| crystal | symmetry | system | method | remark | result |
|---|---|---|---|---|---|
| the gas-phase dissociative ionization e⁻ + ScCl3(NH3) → ScCl3⁺ + NH3 + 2 e⁻ | - | - | B2GP-PLYP-D3(BJ)//ωB97X-D3(BJ) | not checked against measurements | 0 K thermochemical limit for the reaction 12.57 eV |
| rutile SnO2 | P42/mnm | interstitial Fe, charge +3, 5 unpaired electrons, no free-carrier scattering, averaged over directions | r²SCAN + T-matrix and Boltzmann transport | this method missed its lab check on dopants that give free carriers; the defect's scattering is probably a little low; leaves out scattering by the defect's spin or reorientation | threshold defect concentration (10% decrease in lattice thermal conductivity κ$_{lat}$, 300 K) 9.9e+18 per cm³; threshold defect concentration (50% decrease in lattice thermal conductivity κ$_{lat}$, 300 K) 1.4e+20 per cm³ |
| an adlayer of NH2 on Al-terminated RuAl(100) | - | 1.07 nm² cell | optB88-vdW//rev-vdW-DF2 | not checked against measurements; the surface itself rearranges | mean energy of formation per adsorbate from NH$_{3}$(g) and H$_{2}$(g) at 9.3 per nm² -0.92 eV; mean energy of formation per adsorbate from NH$_{3}$(g) and H$_{2}$(g) at 11.2 per nm² -0.81 eV; mean energy of formation per adsorbate from NH$_{3}$(g) and H$_{2}$(g) at 13.0 per nm² -0.51 eV; mean energy of formation per adsorbate from NH$_{3}$(g) and H$_{2}$(g) at 14.0 per nm² -0.34 eV |
| pentatungsten trisilicide | I4/mcm | interstitial oxygen | r2SCAN meta-GGA | not checked against measurements | relative formation energy of O (most stable site = 0) under extreme W-rich conditions, at which a native defect forms at no energy cost 0.71 eV; relative formation energy of O (most stable site = 0) under extreme Si-rich conditions, at which a native defect forms at no energy cost 1.02 eV; relative formation energy of O (most stable site = 0) at chemical potentials midway between the two limits 0.66 eV |
| Re_W + H adatom pair in a suspended 2H-WSe$_{2}$ monolayer | - | - | dielectric-dependent range-separated hybrid r²SCAN | the same atoms are lower as another defect; such values missed their lab check | trap level E$_{t}$ − E$_{v}$ (0/-1) 2.46 eV; trap depth E$_{c}$ − E$_{t}$ (0/-1) 0.12 eV; ε(0/-1) − E$_{vac}$ -3.31 eV |
| reaction Co(tmeda)Cl2* → Co(CH3N(CH3)CH2CHN(CH3)CH3)Cl2* + H* on Si-terminated CoSi2(111) | - | tmeda: tetramethylethylenediamine | rev-vdW-DF2 | this method puts whole depositions too far uphill; a bond is so stretched that an adsorbate may be little more than its pieces | reaction energy with each species adsorbed separately -0.64 eV |
| O vacancy with added F near the amorphous Al$_{2}$O$_{3}$/amorphous InGaZnO$_{4}$ interface | - | 0.7 Å into the a-InGaZnO$_{4}$ from interface 2 | HSE06 hybrid DFT | one site in one model; shallow levels aren't counted | stable charge state across the a-InGaZnO$_{4}$ band gap 1 e |
| 4H-silicon carbide | - | migration of the gold interstitial, path: the lowest for long-range travel within one plane, charge -1 | HSE06 hybrid DFT | a rival form or path lies close; not checked against measurements | volume of migration, defined as +∂E$_{m}$/∂p 3.9 Å^3; biaxial strain sensitivity of the activation energy for migration, (001) plane, tension positive -105 meV/%; lowest (signed) strain coefficient of the migration energy among orientations, under uniaxial tension along [100] -130 meV/%; maximum strain derivative of the migration barrier over orientations, uniaxial stress along [100] (tensile strain positive) 91 meV/% |
| reaction MoO$_{2}$I$_{2}$* + Zn* → MoO$_{2}$I* + ZnI* on the Mo(110) surface | - | - | rev-vdW-DF2 | the barrier may be too low, as DFT didn't follow the whole path | r(Mo···I) of the scissile bond in the transition structure 4.58 Å; d$_{TS}$(I-Zn), forming bond 2.50 Å; absolute value of the transition-state imaginary frequency, frozen slab 11 1/cm; transition-state net Bader charge of the adsorbate -2.25 e; zero-point energy contribution to the forward activation barrier -0.02 eV |
| the Σ3 (331)/(5 5 11)[1-10] asymmetric tilt grain boundary in fcc Rh | - | - | PBEsol + Landauer transport | the same calculation in r2SCAN missed its lab check | resistance-area product 0.198 fΩ m²; 1 − T̄ for electrons incident from the (331) grain (T̄ = mean transmission probability) 30.5 %; 1 − T̄ for electrons incident from the (5 5 11) grain (T̄ = mean transmission probability) 31.8 %; Landauer–Büttiker conductance per unit area 1.577 ×10¹⁵ S/m² |
| gas-phase ion-pair formation e⁻ + Ta(NtBu)Cl3 → TaCl3⁻ + NtBu⁺ (rearranged) + e⁻ | - | - | ωB97M-V//ωB97X-D3(BJ) | not checked against measurements; the double hybrid and the other functionals disagree; a ground state's spin is unsure | 0 K thermochemical limit for the reaction 10.78 eV |
| nickel monoaluminide | Pm$\bar{3}$m | interstitial fluorine, in equilibrium with HF and H$_{2}$ at 1 bar each, compound phases excluded | r²SCAN+rVV10 on rescaled r²SCAN geometries | not checked against measurements | common logarithm of the equilibrium F-to-host atom ratio in solid solution at 100 °C -42.2; common logarithm of the equilibrium F-to-host atom ratio in solid solution at 400 °C -25.1; common logarithm of the equilibrium F-to-host atom ratio in solid solution at 800 °C -17.0 |
| dehydrated a-SiO$_{2}$ (1.4 free OH nm⁻², strained and exposed Si) | - | butanethiol adsorbed, lateral cell area: 1.45 nm² | r²SCAN+rVV10 | not checked against measurements; one patch of a glass that a learned potential made; the slab has a lower form | E$_{ads}$ of the molecule (negative = bound) -1.21 eV |
| wurtzite gallium(III) nitride | - | antisite nitrogen on the gallium sublattice, defect charge of +2 | r2SCAN meta-GGA | such values missed their lab check, which had only other elements | ΔE$_{B}$(Ga 2p) relative to the perfect crystal (initial state, mean of 2 atoms 2.8 Å from the defect centre) 1.17 eV; ΔE$_{B}$(Ga 2p) relative to the perfect crystal (initial state, mean of 2 atoms 2.9 Å from the defect centre) 1.22 eV; mean Ga 2p BE shift vs. defect-free bulk in the initial-state approximation (2 atoms 3.2 Å from the defect centre, lower-valued of 2 groups at this distance) 1.06 eV; mean Ga 2p BE shift vs. defect-free bulk in the initial-state approximation (2 atoms 3.2 Å from the defect centre, higher-valued of 2 groups at this distance) 1.21 eV; initial-state Ga 2p BE shift vs. pristine bulk (one atom, 3.7 Å from defect center) 1.52 eV |
| AlMe2Cl adsorbed on bare rutile TiO2(110) | - | intact molecule, surface coverage 0.87 nm^-2 | r²SCAN+rVV10 | - | Q$_{Bader}$(adsorbate), net 0.16 e; vacuum level shift upon adsorption 0.33 eV |
| the gas-phase protolysis ScCl3 + CH3OH → Sc(CH3O)Cl2 + HCl | - | - | collision-limit rate theory on PW6B95-D3(BJ)//ωB97X-D3(BJ) | the same calculation in ωB97M-V missed its lab check on rates; no saddle was found, and the real rate may be far lower; the pair may be trapped as a complex | upper limit to log₁₀ k at 100 °C (high-pressure limit, k in cm³ molecule⁻¹ s⁻¹) -10.5; upper limit to log₁₀ k at 200 °C (high-pressure limit, k in cm³ molecule⁻¹ s⁻¹) -10.2; upper limit to log₁₀ k at 300 °C (high-pressure limit, k in cm³ molecule⁻¹ s⁻¹) -10.0; upper limit to log₁₀ k at 400 °C (high-pressure limit, k in cm³ molecule⁻¹ s⁻¹) -9.9 |
| gaseous S(OMe) | - | name: methoxosulfur | ωB97M-V//ωB97X-D3(BJ) | not checked against measurements | AIE 8.90 eV |
| Si-doped polar orthorhombic HfO$_{2}$ (Pca2₁) with Si on 6.25% of cation sites | - | (111) film, equibiaxial strain +1%, one SQS realization, cell contents Hf$_{30}$Si$_{2}$O$_{64}$ | r²SCAN+rVV10 | not checked against measurements | mean static dielectric constant at fixed strain 24.6; out-of-plane static relative permittivity of the film, strain-clamped 24.3; average ion-clamped dielectric constant ε$_{∞}$ 4.63; static dielectric constant for E ∥ a (long axis), clamped cell 18.8; κ along b (static, fixed strain) 27.5; static k value along the polar c axis at fixed strain 27.6 |
| Li-Pt-Ga compound LiPtGa$_{2}$ | Fm$\bar{3}$m | - | DFT (PBEsol) | not checked against measurements | electron-phonon coupling parameter 0.440; transport electron-phonon coupling constant λ$_{tr}$ 0.434; Allen-Dynes logarithmic average phonon frequency 11.4 meV |
| Cu$_{2}$O(100) with 5.6×10¹⁴ cm⁻² bridging OH (copper native oxide model) | - | reaction O-H* + MoCl5 → O-MoCl4* + HCl at a full inhibitor layer of butylphosphonic acid (bound by BuPO3H2 + OH* → PC4H10O3* + H2O; 5.6 per nm²), less one molecule per cell,, lateral cell area: 1.43 nm² | r²SCAN+rVV10 | a surface atom is drawn up, over an unknown barrier; an unconfirmed saddle; the reference layer relaxed to a lower form | q$_{B}$(reacting O, TS) from Bader charge analysis -0.92 e; q$_{B}$(reacting H, TS) from Bader charge analysis 0.47 e; q$_{B}$(reacting Mo, TS) from Bader charge analysis 2.19 e; q$_{B}$(reacting Cl, TS) from Bader charge analysis -0.43 e |
| the gas-phase dissociative ionization e⁻ + MgCl(SMe) → MgCl + SMe⁺ + 2 e⁻ | - | - | ωB97M-V//ωB97X-D3(BJ) | not checked against measurements | 0 K thermochemical limit for the reaction 12.42 eV |
| a-In–Ga–Zn–O with cation ratio In:Ga:Zn = 1:3:6 | - | O atom (bonded to 2 In and 2 Zn; 2.76 Å from the defect) at an O vacancy holding one H (charge -1; as H on metal; the missing O was bonded to 1 In and 2 Zn; nearest metals Zn at 1.8 Å, In at 2.1 Å, Zn at 2.8 Å, Zn at 2.8 Å and Zn at 3.0 Å) | r2SCAN meta-GGA | not checked against measurements; a learned potential made the glass; it may ionize in a larger cell; metals trap two of the electrons, and in HSE06 such forms are almost never as stable as charge +1; without the cell's charged background, about 0.2 eV higher per unit of positive charge; with the core hole its sign may differ | initial-state chemical shift of the O 1s binding energy from its mean in the defect-free film -0.17 eV; change in the atom's initial-state O 1s binding energy on introducing the defect -0.05 eV |
| an O vacancy near the interface of SiO2 on the polar faces of GaN | - | 5.8 Å into the amorphous SiO2 from interface 1, the Ga face, (0001), of GaN against SiO2, at a site bonded to 2 Si | HSE06 hybrid DFT | one site in one model; a metastable level; includes a wider rearrangement of the stack; not converged with the cell's size; this method missed its lab check; includes rebonding | defect transition level above the valence band of GaN for charge +1 → +2, without lattice relaxation after the transition 0.31 eV; Franck-Condon shift in the final state of the +1 → +2 charge transition 2.83 eV; mass-weighted displacement ΔQ between charge states +2 and +1 31.2 amu^½ Å |
| the reaction CH3NC(CH)O* + O* → CH3NC(C)O* + OH* on Ru(10-11) | - | - | harmonic transition-state theory on rev-vdW-DF2 | this method missed its lab check on barriers | common logarithm of the rate constant of the forward reaction in s⁻¹ per site, at 200 °C and unit coverages 0.8; common logarithm of the rate constant of the forward reaction in s⁻¹ per site, at 300 °C and unit coverages 3.0; common logarithm of the rate constant of the forward reaction in s⁻¹ per site, at 400 °C and unit coverages 4.5; log10(k$_{rev}$/s⁻¹) at 300 °C, per site at unit coverages 3.6 |